compound, space group, theory, remark, magnetic moment per atom [Bohr magnetons per atom]
Be2PN3, "Cmc21, No. 36", hybrid DFT (HSE06), -, 0.00
alpha-La2W2O9, -, r2SCAN+rVV10, -, 0.00
Fe53Bi, "R32, No. 155", DFT (r2SCAN), -, 2.71
AgHg2GaSe4, "I-42m, No. 121", hybrid DFT (HSE06), -, 0.00
Tl2Ca3Br8, C2/m, r2SCAN+rVV10, -, 0.00
NiIrGa, C2/m, DFT (r2SCAN), -, 0.20
Mg3ZnTe4, P-43m, HSEsol, -, 0.00
AlHf6N3, "P21/m, No. 11", DFT (r2SCAN), -, 0.00
ZrTiAl, "P63/mmc, No. 194", DFT (r2SCAN), -, 0.00
TiPd2Al3, "P4/mmm, No. 123", DFT (r2SCAN), -, 0.00
CoMnAs2O6, "C2/c, No. 15", r2SCAN+U, the magnetic order is undecided, 0.60
La3MnGaSe7, "P63, No. 173", r2SCAN+rVV10, -, 0.00
HAsO3, P21/c, hybrid DFT (HSE06), -, 0.00
2-MnP4, -, r2SCAN+rVV10, -, 0.00
ReB26N27, "Cm, No. 8", r2SCAN+rVV10, -, 0.00
Ga4GeC4, "P63mc, No. 186", DFT (r2SCAN), -, 0.00